Computed values

- Ta₂OTe₄Br₁₀ in P-1, triclinic: r2SCAN+rVV10 24 component of the elastic stiffness tensor in Voigt notation 5.1 GPa, 25 component of the elastic stiffness tensor in Voigt notation 0.9 GPa, 26 component of the elastic stiffness tensor in Voigt notation 0.2 GPa, 34 component of the elastic stiffness tensor in Voigt notation 2.2 GPa, 35 component of the elastic stiffness tensor in Voigt notation 3.1 GPa, 36 component of the elastic stiffness tensor in Voigt notation 0.2 GPa
- Ba₅Ru₂O₁₀ in C222₁, orthorhombic: DFT-r2SCAN 11 component of the elastic stiffness tensor in Voigt notation 120 GPa, 12 component of the elastic stiffness tensor in Voigt notation 53.7 GPa, 13 component of the elastic stiffness tensor in Voigt notation 61.0 GPa, 22 component of the elastic stiffness tensor in Voigt notation 113 GPa, 23 component of the elastic stiffness tensor in Voigt notation 60.2 GPa, 33 component of the elastic stiffness tensor in Voigt notation 214 GPa
- Bi2MgSnO6 in R3: DFT-r2SCAN 15 component of the elastic stiffness tensor in Voigt notation -3.3 GPa
- MnGa2O4 in Fd-3m: r2SCAN+U 11 component of the elastic stiffness tensor in Voigt notation 244 GPa, 12 component of the elastic stiffness tensor in Voigt notation 156 GPa, 44 component of the elastic stiffness tensor in Voigt notation 94.8 GPa
- CaCuF₆ in P-1, triclinic: DFT-r2SCAN 45 component of the elastic stiffness tensor in Voigt notation -6.4 GPa, 46 component of the elastic stiffness tensor in Voigt notation 3.0 GPa, 56 component of the elastic stiffness tensor in Voigt notation 6.8 GPa
- MnV3(PO4)6 in P1: r2SCAN+U 11 component of the elastic stiffness tensor in Voigt notation 147 GPa, 12 component of the elastic stiffness tensor in Voigt notation 14.8 GPa, 13 component of the elastic stiffness tensor in Voigt notation 46.5 GPa, 22 component of the elastic stiffness tensor in Voigt notation 144 GPa, 23 component of the elastic stiffness tensor in Voigt notation 45.4 GPa, 33 component of the elastic stiffness tensor in Voigt notation 97.2 GPa
- Cu₂Cd Laves phase in P6₃/mmc, hexagonal: DFT-r2SCAN 11 component of the elastic stiffness tensor in Voigt notation 165 GPa, 12 component of the elastic stiffness tensor in Voigt notation 97.9 GPa, 13 component of the elastic stiffness tensor in Voigt notation 86.6 GPa, 33 component of the elastic stiffness tensor in Voigt notation 187 GPa, 44 component of the elastic stiffness tensor in Voigt notation 28.0 GPa
- PrTaO₄ in P2₁/c, monoclinic: DFT-r2SCAN 46 component of the elastic stiffness tensor in Voigt notation -4.1 GPa
- Ti₂AlGe₃ in Amm2, orthorhombic: DFT-r2SCAN 44 component of the elastic stiffness tensor in Voigt notation 86.5 GPa, 55 component of the elastic stiffness tensor in Voigt notation 85.9 GPa, 66 component of the elastic stiffness tensor in Voigt notation 123 GPa
- YAgTeS in P2₁, monoclinic: r2SCAN+rVV10 11 component of the elastic stiffness tensor in Voigt notation 83.0 GPa, 12 component of the elastic stiffness tensor in Voigt notation 46.5 GPa, 13 component of the elastic stiffness tensor in Voigt notation 46.5 GPa, 22 component of the elastic stiffness tensor in Voigt notation 96.6 GPa, 23 component of the elastic stiffness tensor in Voigt notation 47.0 GPa, 33 component of the elastic stiffness tensor in Voigt notation 83.4 GPa
- CsLiZrS₃ in Cmcm, orthorhombic: DFT-r2SCAN 11 component of the elastic stiffness tensor in Voigt notation 96.1 GPa, 12 component of the elastic stiffness tensor in Voigt notation 14.6 GPa, 13 component of the elastic stiffness tensor in Voigt notation 18.3 GPa, 22 component of the elastic stiffness tensor in Voigt notation 47.9 GPa, 23 component of the elastic stiffness tensor in Voigt notation 17.9 GPa, 33 component of the elastic stiffness tensor in Voigt notation 118 GPa
- MgNiAl₄O₈ in R3m, rhombohedral: r2SCAN+U 11 component of the elastic stiffness tensor in Voigt notation 384 GPa, 12 component of the elastic stiffness tensor in Voigt notation 128 GPa, 13 component of the elastic stiffness tensor in Voigt notation 114 GPa, 33 component of the elastic stiffness tensor in Voigt notation 392 GPa, 44 component of the elastic stiffness tensor in Voigt notation 91.3 GPa, 14 component of the elastic stiffness tensor in Voigt notation 34.9 GPa
- YCrTiO₆ in Cc, monoclinic: r2SCAN+U 11 component of the elastic stiffness tensor in Voigt notation 284 GPa, 12 component of the elastic stiffness tensor in Voigt notation 121 GPa, 13 component of the elastic stiffness tensor in Voigt notation 97.3 GPa, 22 component of the elastic stiffness tensor in Voigt notation 292 GPa, 23 component of the elastic stiffness tensor in Voigt notation 104 GPa, 33 component of the elastic stiffness tensor in Voigt notation 193 GPa
- RuBr₃ in Pmmn, orthorhombic: r2SCAN+rVV10 44 component of the elastic stiffness tensor in Voigt notation 10.5 GPa, 55 component of the elastic stiffness tensor in Voigt notation 4.3 GPa, 66 component of the elastic stiffness tensor in Voigt notation 4.5 GPa
- Cs2Ti5O11 in C2/m: DFT-r2SCAN 11 component of the elastic stiffness tensor in Voigt notation 42.3 GPa, 12 component of the elastic stiffness tensor in Voigt notation 30.6 GPa, 13 component of the elastic stiffness tensor in Voigt notation 43.4 GPa, 22 component of the elastic stiffness tensor in Voigt notation 184 GPa, 23 component of the elastic stiffness tensor in Voigt notation 44.5 GPa, 33 component of the elastic stiffness tensor in Voigt notation 109 GPa
- SrCaZn2Ga2 in P-3m1: DFT-r2SCAN 11 component of the elastic stiffness tensor in Voigt notation 128 GPa, 12 component of the elastic stiffness tensor in Voigt notation 22.5 GPa, 13 component of the elastic stiffness tensor in Voigt notation 20.4 GPa, 33 component of the elastic stiffness tensor in Voigt notation 71.8 GPa, 44 component of the elastic stiffness tensor in Voigt notation 29.8 GPa, 14 component of the elastic stiffness tensor in Voigt notation 0.3 GPa